Relaxed structures from a DFT study of the gas-phase ligand exchange InF3 + BBr3 → InBrF2 + BBr2F

They can include metastable forms and fragments. Learned potentials proposed many of the starting structures.

The products' complex (1 B, 3 Br, 3 F and 1 In atoms, singlet), relaxed in ωB97X-D3(BJ):
8
pbc="F F F"
In 0.094 -0.258 -1.506
F -0.903 0.965 -2.584
F 0.709 0.946 0.175
F -1.085 -0.405 0.293
Br 1.48 -2.127 -1.99
B -0.147 0.301 1.206
Br -1.077 1.628 2.269
Br 0.929 -1.048 2.137

The reactants' complex (1 B, 3 Br, 3 F and 1 In atoms, singlet), relaxed in ωB97X-D3(BJ):
8
pbc="F F F"
In 0.007 -0.03 -1.701
F -1.565 1.096 -1.56
F -0.175 -1.684 -2.701
F 1.782 0.739 -1.578
Br -0.087 -0.399 3.738
B -0.007 0.006 1.909
Br -0.162 -1.464 0.657
Br 0.209 1.736 1.237
